Simulation summary

In experiments on Ni2B (I4/mcm), the band gap is 0 eV (metallic, no gap). Ni₂B [I4/mcm] was studied in HSE03, where its calculated VBM–CBM gap equals 0.00 eV.